Computed values

scalar-relativistic r²SCAN predicts that an isolated neutral Si–V atom pair (best candidate found for the electronic ground state) has a highest occupied orbital eigenvalue ε_H at 1 Å of -3.57 eV, a highest occupied orbital eigenvalue ε_H at 1.1 Å of -3.64 eV, a highest occupied orbital eigenvalue ε_H at 1.2 Å of -3.20 eV, a highest occupied orbital eigenvalue ε_H at 1.3 Å of -3.43 eV, a highest occupied orbital eigenvalue ε_H at 1.4 Å of -3.94 eV and a highest occupied orbital eigenvalue ε_H at 1.5 Å of -4.16 eV.
scalar-relativistic r²SCAN gives an isolated neutral Br–Rb atom pair (best candidate found for the electronic ground state) a highest occupied orbital eigenvalue ε_H at 0.7 Å of -3.78 eV, a highest occupied orbital eigenvalue ε_H at 0.8 Å of -3.13 eV, a highest occupied orbital eigenvalue ε_H at 0.9 Å of -2.52 eV, a highest occupied orbital eigenvalue ε_H at 1 Å of -1.98 eV, a highest occupied orbital eigenvalue ε_H at 1.1 Å of -2.80 eV and a highest occupied orbital eigenvalue ε_H at 1.2 Å of -2.53 eV.
scalar-relativistic r²SCAN predicts that an isolated neutral Br–Re atom pair (best candidate found for the electronic ground state) has a highest occupied orbital eigenvalue ε_H at 1.4 Å of -3.82 eV, a highest occupied orbital eigenvalue ε_H at 1.5 Å of -4.07 eV, a highest occupied orbital eigenvalue ε_H at 1.6 Å of -4.64 eV, a highest occupied orbital eigenvalue ε_H at 1.8 Å of -4.79 eV, a highest occupied orbital eigenvalue ε_H at 2 Å of -4.68 eV and a highest occupied orbital eigenvalue ε_H at 2.2 Å of -4.71 eV.
scalar-relativistic r²SCAN predicts that an isolated neutral Ar–Sn atom pair (best candidate found for the electronic ground state) has a highest occupied orbital eigenvalue ε_H at 1.2 Å of -3.73 eV, a highest occupied orbital eigenvalue ε_H at 1.3 Å of -3.69 eV, a highest occupied orbital eigenvalue ε_H at 1.4 Å of -3.66 eV, a highest occupied orbital eigenvalue ε_H at 1.5 Å of -3.65 eV, a highest occupied orbital eigenvalue ε_H at 1.6 Å of -3.66 eV and a highest occupied orbital eigenvalue ε_H at 1.8 Å of -3.73 eV.
scalar-relativistic r²SCAN gives an isolated neutral Ne–K atom pair (best candidate found for the electronic ground state) a highest occupied orbital eigenvalue ε_H at 1.5 Å of -2.42 eV, a highest occupied orbital eigenvalue ε_H at 1.6 Å of -2.42 eV, a highest occupied orbital eigenvalue ε_H at 1.8 Å of -2.42 eV, a highest occupied orbital eigenvalue ε_H at 2 Å of -2.43 eV, a highest occupied orbital eigenvalue ε_H at 2.2 Å of -2.44 eV and a highest occupied orbital eigenvalue ε_H at 2.4 Å of -2.45 eV.
scalar-relativistic r²SCAN predicts that an isolated pair of neutral Zr and Lu atoms (lowest electronic state found) has a highest occupied orbital eigenvalue ε_H at 0.8 Å of -4.44 eV, a highest occupied orbital eigenvalue ε_H at 0.9 Å of -4.82 eV, a highest occupied orbital eigenvalue ε_H at 1 Å of -4.06 eV, a highest occupied orbital eigenvalue ε_H at 1.1 Å of -3.89 eV, a highest occupied orbital eigenvalue ε_H at 1.2 Å of -3.86 eV and a highest occupied orbital eigenvalue ε_H at 1.3 Å of -3.17 eV.
scalar-relativistic r²SCAN predicts that an isolated neutral P–Ir atom pair (best candidate found for the electronic ground state) has a highest occupied orbital eigenvalue ε_H at 0.6 Å of -5.22 eV, a highest occupied orbital eigenvalue ε_H at 0.7 Å of -5.24 eV, a highest occupied orbital eigenvalue ε_H at 0.8 Å of -5.63 eV, a highest occupied orbital eigenvalue ε_H at 0.9 Å of -5.10 eV, a highest occupied orbital eigenvalue ε_H at 1 Å of -4.58 eV and a highest occupied orbital eigenvalue ε_H at 1.1 Å of -4.36 eV.
scalar-relativistic r²SCAN gives an isolated neutral Na–Pd atom pair (best candidate found for the electronic ground state) a highest occupied orbital eigenvalue ε_H at 1.8 Å of -3.92 eV, a highest occupied orbital eigenvalue ε_H at 2 Å of -3.80 eV and a highest occupied orbital eigenvalue ε_H at 2.2 Å of -3.61 eV.
scalar-relativistic r²SCAN predicts that an isolated pair of neutral Li and O atoms (lowest electronic state found) has a highest occupied orbital eigenvalue ε_H at 0.25 Å of -2.90 eV, a highest occupied orbital eigenvalue ε_H at 0.3 Å of -3.12 eV, a highest occupied orbital eigenvalue ε_H at 0.35 Å of -3.32 eV, a highest occupied orbital eigenvalue ε_H at 0.4 Å of -3.48 eV, a highest occupied orbital eigenvalue ε_H at 0.45 Å of -3.59 eV and a highest occupied orbital eigenvalue ε_H at 0.5 Å of -3.66 eV.
scalar-relativistic r²SCAN predicts that an isolated neutral Si–Sn atom pair (best candidate found for the electronic ground state) has a highest occupied orbital eigenvalue ε_H at 2.2 Å of -5.03 eV.
scalar-relativistic r²SCAN predicts that an isolated pair of neutral Ar and Pd atoms (lowest electronic state found) has a highest occupied orbital eigenvalue ε_H at 2 Å of -4.67 eV, a highest occupied orbital eigenvalue ε_H at 2.2 Å of -4.36 eV and a highest occupied orbital eigenvalue ε_H at 2.4 Å of -4.16 eV.
scalar-relativistic r²SCAN predicts that an isolated neutral Li–Na atom pair (best candidate found for the electronic ground state) has a highest occupied orbital eigenvalue ε_H at 0.25 Å of -4.01 eV, a highest occupied orbital eigenvalue ε_H at 0.3 Å of -3.99 eV, a highest occupied orbital eigenvalue ε_H at 0.35 Å of -3.98 eV, a highest occupied orbital eigenvalue ε_H at 0.4 Å of -3.84 eV, a highest occupied orbital eigenvalue ε_H at 0.45 Å of -3.82 eV and a highest occupied orbital eigenvalue ε_H at 0.5 Å of -3.89 eV.
scalar-relativistic r²SCAN predicts that an isolated pair of neutral Li and Os atoms (lowest electronic state found) has a highest occupied orbital eigenvalue ε_H at 0.125 Å of -6.07 eV, a highest occupied orbital eigenvalue ε_H at 0.15 Å of -5.87 eV, a highest occupied orbital eigenvalue ε_H at 0.2 Å of -5.58 eV, a highest occupied orbital eigenvalue ε_H at 0.25 Å of -5.36 eV, a highest occupied orbital eigenvalue ε_H at 0.3 Å of -6.47 eV and a highest occupied orbital eigenvalue ε_H at 0.35 Å of -6.59 eV.
scalar-relativistic r²SCAN predicts that an isolated neutral V–Cr atom pair (best candidate found for the electronic ground state) has a highest occupied orbital eigenvalue ε_H at 1.8 Å of -4.25 eV.
scalar-relativistic r²SCAN predicts that an isolated pair of neutral Mn and Ru atoms (lowest electronic state found) has a highest occupied orbital eigenvalue ε_H at 2 Å of -4.10 eV.
scalar-relativistic r²SCAN gives an isolated neutral B–Pt atom pair (best candidate found for the electronic ground state) a highest occupied orbital eigenvalue ε_H at 1.1 Å of -4.78 eV, a highest occupied orbital eigenvalue ε_H at 1.2 Å of -5.01 eV, a highest occupied orbital eigenvalue ε_H at 1.3 Å of -5.23 eV, a highest occupied orbital eigenvalue ε_H at 1.4 Å of -5.42 eV and a highest occupied orbital eigenvalue ε_H at 1.5 Å of -5.57 eV.